At the r2SCAN level, Au6CdPd [I4/mmm] shows a wavenumber of the lowest-lying optical phonon at the Brillouin zone centre (negative if imaginary) of 50.95 cm-1.
At the r2SCAN level, cinnabar CdTe [P3121] (-1.2% biaxial strain in the (10-10) plane) shows a wavenumber of the lowest-lying optical phonon at the Brillouin zone centre (negative if imaginary) of 15.80 cm-1.
At the PBEsol level, CuAlSTe [Cc] shows a wavenumber of the lowest-lying optical phonon at the Brillouin zone centre (negative if imaginary) of 68.93 cm-1, an ε_∞ (isotropic average) of 8.844 and a zero-frequency electronic refractive index (directional average) of 2.974.
According to r2SCAN, zircon-type gadolinium arsenate (under +3.38% shear between [110] and [001]) has a wavenumber of the lowest-lying optical phonon at the Brillouin zone centre (negative if imaginary) of 87.80 cm-1.
According to r2SCAN, Cu2Ge2ScY [P3m1] has a wavenumber of the lowest-lying optical phonon at the Brillouin zone centre (negative if imaginary) of 90.68 cm-1.
At the r2SCAN level, stannite-type Cu2GeHgS4 (biaxially strained by +1% in the (110) plane) shows a wavenumber of the lowest-lying optical phonon at the Brillouin zone centre (negative if imaginary) of 43.82 cm-1.
At the PBEsol level, CaCu2Se2 [P-3m1] shows a wavenumber of the lowest-lying optical phonon at the Brillouin zone centre (negative if imaginary) of 50.48 cm-1.
According to r2SCAN, C4Si3Ti [R3m] (P = 4 GPa) has a wavenumber of the lowest-lying optical phonon at the Brillouin zone centre (negative if imaginary) of 114.5 cm-1, a κ_l,avg (300 K) of 143.2 W/m·K, a κ_ph(300 K) perpendicular to the c axis of 191.5 W/m·K and an average κ_L at 300 K (isotopically pure) of 164.7 W/m·K.
At the PBEsol level, MgCd2HgS4 [I-42m] (+0.5% biaxial strain in the (001) plane) shows a wavenumber of the lowest-lying optical phonon at the Brillouin zone centre (negative if imaginary) of 42.63 cm-1.
According to PBEsol, Al6Cu2Pt3Rh [I4mm] (biaxially strained by +2% in the (001) plane) has a wavenumber of the lowest-lying optical phonon at the Brillouin zone centre (negative if imaginary) of 20.44 cm-1.
At the r2SCAN level, AuBr3Rb4 [Cmmm] shows a wavenumber of the lowest-lying optical phonon at the Brillouin zone centre (negative if imaginary) of 27.42 cm-1.
At the PET-OMat-S (machine-learned potential) level, PdV2 [P4/nmm] (P = 6 GPa) shows a wavenumber of the lowest-lying optical phonon at the Brillouin zone centre (negative if imaginary) of 90.95 cm-1.